DFT results

| crystal | system | method | remark | result |
|---|---|---|---|---|
| single-layer α-In2Se3-structured Ga2S2Se with atomic planes S/Ga/Se/Ga/S from the bottom up | in a form with both metals fourfold, on its own relaxed lattice | DFT (r2SCAN) | not checked against measurements | total-energy difference E − E(polar) 47.75 meV per 5-atom cell |
| α-In2Se3-type monolayer GaInSe3 (Se-Ga-Se-In-Se, bottom to top) | E(reversed) − E(polar, fourfold metal below), reversed form on its own relaxed lattice | DFT (LDA) | not checked against measurements | total-energy difference E − E(polar) 347.44 meV per 5-atom cell |
| single layer of In2Te3 adopting an α-In2Se3-type lattice | in a form with sixfold metals and the middle anion centred (AbCaB), on its own relaxed lattice | r²SCAN+rVV10 | not checked against measurements | total-energy difference E − E(polar) 145.72 meV per 5-atom cell |
| In2S2Se quintuple layer of α-In2Se3 type (Se-In-S-In-S from the top) | the polar form is the one with its fourfold metal below, in a form with sixfold metals and the middle anion off-centre, on its own relaxed lattice | DFT (LDA) | not checked against measurements | total-energy difference E − E(polar) -36.47 meV per 5-atom cell |
| α-In2Se3-type AlInSSe2 monolayer, atomic planes Se/Al/S/In/Se from bottom to top | E(reversed) − E(polar, fourfold metal below), reversed form on its own relaxed lattice | DFT (LDA) | not checked against measurements | total-energy difference E − E(polar) 135.55 meV per 5-atom cell |
| α-In2Se3-type monolayer AlGaTe3 (Te-Al-Te-Ga-Te, bottom to top) | AbBaC-stacked polar form on its own relaxed lattice, the reference polar form having its fourfold metal below | DFT-PBEsol | not checked against measurements; rough, as the gap is nearly or fully closed; the gap closes away from the polar form, so it's sensitive to the k-mesh; the polar form is unstable | total-energy difference E − E(polar) 2.85 meV per 5-atom cell |
| Al2Se2Te quintuple layer of α-In2Se3 type (Te-Al-Se-Al-Se from the top) | the polar form is the one with its fourfold metal below, in a form with sixfold metals and the middle anion off-centre, on its own relaxed lattice | DFT-PBEsol | not checked against measurements; the gap closes away from the polar form, so it's sensitive to the k-mesh | total-energy difference E − E(polar) 94.09 meV per 5-atom cell |
| single layer of Ga2O3 adopting an α-In2Se3-type lattice | AbCaB stacking with sixfold metals and central anion centred, polar-form lattice | r²SCAN+rVV10 | not checked against measurements | total-energy difference E − E(polar) 89.23 meV per 5-atom cell |
| α-In2Se3-type GaInS2Se monolayer, atomic planes S/Ga/Se/In/S from bottom to top | energy zero: polar form, fourfold metal down, structure: AbCaB, sixfold metals, middle anion centred, lattice relaxed for this structure | DFT (LDA) | not checked against measurements | total-energy difference E − E(polar) 193.04 meV per 5-atom cell |
| α-In2Se3-type monolayer AlInS3 (S-Al-S-In-S, bottom to top) | AbBaC-stacked polar form on its own relaxed lattice, the reference polar form having its fourfold metal below | DFT (r2SCAN) | not checked against measurements | total-energy difference E − E(polar) -5.21 meV per 5-atom cell |
| an α-In2Se3-type monolayer of In2SeTe2 (Se-In-Te-In-Te from the bottom) | the polar form is the one with its fourfold metal below, in the reversed form with its fourfold metal above, on the polar form's lattice | DFT (r2SCAN) | not checked against measurements | total-energy difference E − E(polar) 10.70 meV per 5-atom cell; change in electrostatic potential from the vacuum below to the vacuum above 1.350 V |
| α-In2Se3-type monolayer AlInTe3 (Te-Al-Te-In-Te, bottom to top) | the polar form is the one with its fourfold metal below, in a form with sixfold metals and the middle anion off-centre, on its own relaxed lattice | r²SCAN+rVV10 | not checked against measurements | total-energy difference E − E(polar) 100.65 meV per 5-atom cell |
| 1L α-In2Se3 | at -4% biaxial strain, in a form with sixfold metals and the middle anion off-centre, on the polar form's lattice | r²SCAN+rVV10 | not checked against measurements | total-energy difference E − E(polar) -91.78 meV per 5-atom cell |